Computed values

cubic Sc₆Ga₂N [Fm3̄m]; r2SCAN; bulk modulus B0 84 GPa
orthorhombic IrRhIn₂ [Pmmm]; PBEsol; bulk modulus B0 187 GPa
monoclinic Nb₂Mo₄IrPt [Pm]; PBEsol; bulk modulus B0 270 GPa
rhombohedral K₆Au₂Se₃S [R3]; PET-OMAD-S (machine-learned potential); bulk modulus B0 19 GPa